Computed values

According to LAK, CdPb3Zr5 (P6_3/mcm, #193) (r2SCAN lattice parameters and atomic positions) has a product ρλ of resistivity and mean free path (constant mean free path, along a) of 46.8 ×10⁻¹⁶ Ω m², a product ρλ of resistivity and mean free path (constant mean free path, along c) of 11.7 ×10⁻¹⁶ Ω m² and a product ρλ of resistivity and mean free path (constant mean free path, from the conductivity's mean over directions) of 23.4 ×10⁻¹⁶ Ω m².
According to DFT-PBEsol, C40 Ge2Nb (r2SCAN lattice parameters and atomic positions) has a product ρλ of resistivity and mean free path (constant mean free path, along a) of 17.2 ×10⁻¹⁶ Ω m², a product ρλ of resistivity and mean free path (constant mean free path, along c) of 18.2 ×10⁻¹⁶ Ω m² and a product ρλ of resistivity and mean free path (constant mean free path, from the conductivity's mean over directions) of 17.5 ×10⁻¹⁶ Ω m².
At the DFT-r2SCAN level, CuSb2Y (P4/nmm, #129) (r2SCAN lattice parameters and atomic positions) shows a product ρλ of resistivity and mean free path (constant mean free path, along a) of 14.3 ×10⁻¹⁶ Ω m², a product ρλ of resistivity and mean free path (constant mean free path, along c) of 56.2 ×10⁻¹⁶ Ω m² and a product ρλ of resistivity and mean free path (constant mean free path, from the conductivity's mean over directions) of 19.0 ×10⁻¹⁶ Ω m².
At the LAK level, Cd2Ge2Sr (I4/mmm, #139) (r2SCAN lattice parameters and atomic positions) shows a product ρλ of resistivity and mean free path (constant mean free path, along a) of 27.2 ×10⁻¹⁶ Ω m², a product ρλ of resistivity and mean free path (constant mean free path, along c) of 16.3 ×10⁻¹⁶ Ω m² and a product ρλ of resistivity and mean free path (constant mean free path, from the conductivity's mean over directions) of 22.3 ×10⁻¹⁶ Ω m².
According to DFT-PBEsol, AsRh2 (Fm-3m, #225) (r2SCAN lattice parameters and atomic positions) has a product ρλ of resistivity and mean free path (constant mean free path) of 10.3 ×10⁻¹⁶ Ω m².
According to DFT-PBEsol, SrHg2 (P6/mmm) (r2SCAN structure) (remark: the lattice has imaginary phonons at 295 K in one or more functionals) has a product ρλ of resistivity and mean free path (constant mean free path, along a) of 14.8 ×10⁻¹⁶ Ω m², a product ρλ of resistivity and mean free path (constant mean free path, along c) of 16.2 ×10⁻¹⁶ Ω m² and a product ρλ of resistivity and mean free path (constant mean free path, from the conductivity's mean over directions) of 15.3 ×10⁻¹⁶ Ω m².
At the LAK level, PdSe6Ta2 (C2/m, #12) (r2SCAN-optimized geometry with lattice parameters b < c < a) (remark: without dispersion, so weakly bound layers or chains may lie too far apart) shows a product ρλ of resistivity and mean free path (constant mean free path, from the conductivity's mean over directions) of 100 ×10⁻¹⁶ Ω m².
According to DFT-PBEsol, Ga3Re (P4_2/mnm, #136) (r2SCAN lattice parameters and atomic positions) has a product ρλ of resistivity and mean free path (constant mean free path, along a) of 30.8 ×10⁻¹⁶ Ω m², a product ρλ of resistivity and mean free path (constant mean free path, along c) of 32.5 ×10⁻¹⁶ Ω m² and a product ρλ of resistivity and mean free path (constant mean free path, from the conductivity's mean over directions) of 31.3 ×10⁻¹⁶ Ω m².
At the DFT-r2SCAN level, L1₁-ordered CuPt (remark: not checked against measurements) shows a product ρλ of resistivity and mean free path (constant mean free path, along a) of 6.73 ×10⁻¹⁶ Ω m², a product ρλ of resistivity and mean free path (constant mean free path, along c) of 15.2 ×10⁻¹⁶ Ω m² and a product ρλ of resistivity and mean free path (constant mean free path, averaged over directions) of 8.27 ×10⁻¹⁶ Ω m².
At the DFT-HSE06 level, HgLaPd (P-62m, #189) (r2SCAN lattice parameters and atomic positions) shows a product ρλ of resistivity and mean free path (constant mean free path, along a) of 24.9 ×10⁻¹⁶ Ω m², a product ρλ of resistivity and mean free path (constant mean free path, along c) of 11.8 ×10⁻¹⁶ Ω m² and a product ρλ of resistivity and mean free path (constant mean free path, from the conductivity's mean over directions) of 18.2 ×10⁻¹⁶ Ω m².
According to r2SCAN with spin–orbit coupling, Cu3Au-type Ir3V (r2SCAN lattice parameters and atomic positions) has a product ρλ of resistivity and mean free path (constant mean free path) of 11.1 ×10⁻¹⁶ Ω m².
According to DFT-PBEsol, Pd2Sb (Cmc2_1, #36) (at the r2SCAN equilibrium geometry, lattice constants ordered a < c < b) has a product ρλ of resistivity and mean free path (constant mean free path, along a) of 25.2 ×10⁻¹⁶ Ω m², a product ρλ of resistivity and mean free path (constant mean free path, along b) of 28.0 ×10⁻¹⁶ Ω m², a product ρλ of resistivity and mean free path (constant mean free path, along c) of 30.0 ×10⁻¹⁶ Ω m² and a product ρλ of resistivity and mean free path (constant mean free path, from the conductivity's mean over directions) of 27.6 ×10⁻¹⁶ Ω m².
At the LAK level, CaGe2Li (Pnma, #62) (r2SCAN cell and atomic positions, with c > a > b) shows a product ρλ of resistivity and mean free path (constant mean free path, along a) of 38.2 ×10⁻¹⁶ Ω m², a product ρλ of resistivity and mean free path (constant mean free path, along b) of 17.9 ×10⁻¹⁶ Ω m², a product ρλ of resistivity and mean free path (constant mean free path, along c) of 50.5 ×10⁻¹⁶ Ω m² and a product ρλ of resistivity and mean free path (constant mean free path, from the conductivity's mean over directions) of 29.4 ×10⁻¹⁶ Ω m².
According to DFT-r2SCAN, SrPd2Bi2 (P21/m) (r2SCAN structure, axes b < a < c) (remark: without dispersion, so weakly bound layers or chains may lie too far apart) has a product ρλ of resistivity and mean free path (constant mean free path, from the conductivity's mean over directions) of 19.5 ×10⁻¹⁶ Ω m².
According to DFT-HSE06, Sn2YZn (P4/nmm, #129) (r2SCAN lattice parameters and atomic positions) has a product ρλ of resistivity and mean free path (constant mean free path, along a) of 13.0 ×10⁻¹⁶ Ω m², a product ρλ of resistivity and mean free path (constant mean free path, along c) of 24.0 ×10⁻¹⁶ Ω m² and a product ρλ of resistivity and mean free path (constant mean free path, from the conductivity's mean over directions) of 15.4 ×10⁻¹⁶ Ω m².
According to r2SCAN with spin–orbit coupling, CsCl-type LuRh (r2SCAN lattice parameters and atomic positions) has a product ρλ of resistivity and mean free path (constant mean free path) of 17.0 ×10⁻¹⁶ Ω m².
At the DFT-r2SCAN level, ScNi2 (Fd-3m) (r2SCAN structure) shows a product ρλ of resistivity and mean free path (constant mean free path) of 14.0 ×10⁻¹⁶ Ω m².
According to LAK, GeNiTi (Pnma, #62) (r2SCAN cell and atomic positions, with c > a > b) has a product ρλ of resistivity and mean free path (constant mean free path, along a) of 192 ×10⁻¹⁶ Ω m², a product ρλ of resistivity and mean free path (constant mean free path, along b) of 82.2 ×10⁻¹⁶ Ω m², a product ρλ of resistivity and mean free path (constant mean free path, along c) of 140 ×10⁻¹⁶ Ω m² and a product ρλ of resistivity and mean free path (constant mean free path, from the conductivity's mean over directions) of 122 ×10⁻¹⁶ Ω m².
According to DFT-r2SCAN, NTa2 (P-3m1, #164) (r2SCAN lattice parameters and atomic positions) has a product ρλ of resistivity and mean free path (constant mean free path, along a) of 11.5 ×10⁻¹⁶ Ω m², a product ρλ of resistivity and mean free path (constant mean free path, along c) of 7.37 ×10⁻¹⁶ Ω m² and a product ρλ of resistivity and mean free path (constant mean free path, from the conductivity's mean over directions) of 9.68 ×10⁻¹⁶ Ω m².
At the LAK level, Mg2Ga (P-62c) (r2SCAN structure) shows a product ρλ of resistivity and mean free path (constant mean free path, along a) of 23.5 ×10⁻¹⁶ Ω m², a product ρλ of resistivity and mean free path (constant mean free path, along c) of 14.9 ×10⁻¹⁶ Ω m² and a product ρλ of resistivity and mean free path (constant mean free path, from the conductivity's mean over directions) of 19.7 ×10⁻¹⁶ Ω m².
At the r2SCAN with spin–orbit coupling level, AsCu2 (P4/nmm, #129) (r2SCAN lattice parameters and atomic positions) shows a product ρλ of resistivity and mean free path (constant mean free path, along a) of 9.48 ×10⁻¹⁶ Ω m², a product ρλ of resistivity and mean free path (constant mean free path, along c) of 13.1 ×10⁻¹⁶ Ω m² and a product ρλ of resistivity and mean free path (constant mean free path, from the conductivity's mean over directions) of 10.5 ×10⁻¹⁶ Ω m².
At the DFT-PBEsol level, LuZn2 (Imma, #74) (crystal structure from r²SCAN, cell edges a, b, c in order of increasing length) shows a product ρλ of resistivity and mean free path (constant mean free path, along a) of 11.0 ×10⁻¹⁶ Ω m², a product ρλ of resistivity and mean free path (constant mean free path, along b) of 12.6 ×10⁻¹⁶ Ω m², a product ρλ of resistivity and mean free path (constant mean free path, along c) of 15.9 ×10⁻¹⁶ Ω m² and a product ρλ of resistivity and mean free path (constant mean free path, from the conductivity's mean over directions) of 12.9 ×10⁻¹⁶ Ω m².
At the DFT-r2SCAN level, BLuPt2 (P6_222, #180) (r2SCAN lattice parameters and atomic positions) shows a product ρλ of resistivity and mean free path (constant mean free path, along a) of 63.8 ×10⁻¹⁶ Ω m², a product ρλ of resistivity and mean free path (constant mean free path, along c) of 52.8 ×10⁻¹⁶ Ω m² and a product ρλ of resistivity and mean free path (constant mean free path, from the conductivity's mean over directions) of 59.7 ×10⁻¹⁶ Ω m².
According to LAK, Cu2InLu2 (P4/mbm, #127) (r2SCAN lattice parameters and atomic positions) has a product ρλ of resistivity and mean free path (constant mean free path, along a) of 18.1 ×10⁻¹⁶ Ω m², a product ρλ of resistivity and mean free path (constant mean free path, along c) of 7.68 ×10⁻¹⁶ Ω m² and a product ρλ of resistivity and mean free path (constant mean free path, from the conductivity's mean over directions) of 12.5 ×10⁻¹⁶ Ω m².